First-principles data

We ran optB88-vdW//rev-vdW-DF2 on Al(N(CH3)3) adsorbed on Al-terminated Ni2Al3(10-11) (remark: the same calculation in rev-vdW-DF2 missed its lab check) and found that its formation energy referenced to solid Al and gas-phase CH4, NH3 and H2 is 1.39 eV.
When nitrogen on the oxygen site near the interface of a-Al2O3 on a-InGaZn4O7 (0.8 Å into the amorphous Al2O3 from interface 1, at a site bonded to 2 Al + 1 Zn, Fermi level at the VBM of amorphous InGaZn4O7, against N2 molecules and O2 molecules) is calculated with HISS (remark: one site in one model; not checked against measurements), the E^f (q = +1) is 4.25 eV, the E^f (q = 0) is 4.95 eV and the E^f (q = -1) is 7.86 eV.
We ran rev-vdW-DF2 on the Ta adatom on Cl-precovered, Si-terminated TaSi2(10-12) (5.2 Cl/nm²) (supercell area of 1.53 nm²) (remark: this method missed its lab check on clean surfaces; the surface itself rearranges) and found that its E_form relative to bulk Ta is 1.49 eV and its shift in adsorption energy vs. the clean surface (positive if weaker) is 0.57 eV.
When the H adatom on C-precovered, Si-terminated Mo3Si(110) (11.1 C/nm²) (supercell area of 1.35 nm²) is calculated with optB88-vdW//rev-vdW-DF2 (remark: the same calculation in rev-vdW-DF2 missed its lab check on clean surfaces; the surface itself rearranges; the layer rearranges into a lower form than its reference; may include a further rebuilding of the surface), the energy of formation from H2(g) is -0.41 eV and the shift in adsorption energy vs. the clean surface (positive if weaker) is -0.39 eV.